Computed values

Compound; Symmetry; System; Functional; Remark; Result
YSc2Al; P4mm; Sn substituting for Al, 1 in 8; r²SCAN; -; "unit-cell edge length a 3.378 Å; c lattice constant 8.592 Å; ⟨dNN⟩ (dopant site, 12-fold coordination) 3.210 Å; relative variation of the volume per atom 0.628 %"
Co1 Ge3 La1; I4mm; In substitutional on Ge (InGe) (5-fold site), substitution level 1/15; MACE-MPA-0 (machine-learned potential); -; energy of substitution 0.8 eV
Zr4PtCu; P4/mmm; (110) surface, 4.6 Å film; HSE; -; mean density of states in a window of roughly ±0.2 eV centred on EF 0.844 states/eV per atom
Cu2 La2 Mg1; P4/mbm; (101) surface, 3.5 Å thin film; optPBE-vdW; -; E_vac − EF 3.1 eV
Mo4 Pt1 Ta5; P4/mmm; (110) surface, 9.1 Å thin film; r²SCAN; -; theoretical electronic band gap 0.0 eV
Co1 Pd1 V2; P4/mmm; (110) surface, 7.4 Å thin film; LDA; -; E_vac − EF 4.6 eV
Fe1 In2 Se4; I-42m; (101) surface, 10.3 Å thin film; r²SCAN; -; net magnetization 0.6 μ_B/atom
Ga1 Pd1 Y2; Fm-3m; (110) surface, 12.4 Å thin film; rMS-RPBEl; doubtful: it includes the strain energy of another functional's geometry; surface energy σ 1.0 J m-2
Co3 Ni1 Si8; P4/mmm; Bi substitutional on Si (BiSi) (next to 2 Co and 2 Ni), substitution level 1/32; GGA-PBEsol; -; mean density of states in a window of roughly ±0.4 eV centred on EF 0.275 states/eV per atom
As2 In6 P3 Sb1; P1; neutral P-on-As antisite defect (PAs) (site 1 of 2), 36-atom supercell; CAM-B3LYP; -; "theoretical widest gap in the density of states around EF 3.146 eV; theoretical HOMO-LUMO gap 3.146 eV"
Sc2S; P63/mmc; (10-10) surface, 5.9 Å film; GGA-PBEsol; -; surface energy σ 1.2 J m-2
Mg1 Rh2 Zn2; P4/mbm; -; r²SCAN+SOC; -; cell volume per atom 15 Å³ per atom
Al2 In2 P1 Sb3; P-4m2; neutral P-site vacancy (VP), 32-atom cell, μi = μi(pure element); r²SCAN; -; E_f 2.6 eV
Mg2 Se1 Te1; R-3m; (11-20) surface, 8.0 Å thin film; HISS; -; theoretical electronic band gap 2.3 eV
Ga1 S8 Ti4; F-43m; (001) surface, 14.8 Å thin film; GGA-PBEsol; -; surface energy σ 0.4 J m-2
Cl1 Fe1 O2 Sr1; C2/m; neutral O-site vacancy (VO) (3-fold site), 30-atom cell, μi = μi(pure element); HSE; "not the ground state; doubtful: it includes the strain energy of another functional's geometry"; E_f 3.7 eV